Simulation summary

A surface Hf atom (bonded to 6 O, and to O of the adsorbate; 0.8 Å below the adsorbate-free surface's top heavy atom) beside adsorbed atomic O on pristine (-111) facet of m-HfO2 (at a coverage of 0.76/nm²) was studied in r²SCAN on r²SCAN+rVV10 geometries, where its initial-state Bader charge of Hf (no core hole) equals 2.63 e and its Bader atomic charge q(Hf) in the core-hole final state, hole charge counted equals 2.77 e.